Hf2S4SeTe3Zr2, 2D form by GGA-PBE => alloy formation energy referenced to the corresponding HfZrS2Se2 and HfZrS2Te2 sheets -0.358 meV/atom
Hf2S4Se3TeZr2, 2D form by HSE (remark: doubtful: it includes the strain energy of another functional's geometry) => alloy formation energy referenced to the corresponding HfZrS2Se2 and HfZrS2Te2 sheets -1.109 meV/atom